Calculated properties

MACE-MPA-0 (machine-learned potential) gives WNbCSi (P4/mmm) (remark: without LO-TO splitting) an ω_max(Γ) of 490 cm-1. LDA gives a sheet of CrS2 a calculated Eg of 0.00 eV.